Simulation summary

r2SCAN gives the (101) face of thorium iridium silicide ThIr2Si2 (P4/nmm) a work function of 3.55 eV.
r²SCAN+U gives monoclinic Sr2CdWO6 a net magnetic moment of 0.00 μB/atom.
r²SCAN+rVV10 gives ZnSO4 (F-43m) a density of 2.28 g/cm³, an energy above competing phases of 151 meV/atom and a cohesive energy of 4.13 eV/atom. When ZnSO4 (Pnma) is measured, the cohesive energy is 2389 kJ/mol (standard enthalpy of atomisation at 298 K). When ZnSO4 (zinkosite, Pnma) is measured, the density is 3.883 g/cm³ (298 K).
r²SCAN+rVV10 predicts that the lanthanum tantalum tungsten oxide La7Ta3W4O30 (P-1) has a volume of 13.0 Å³/atom.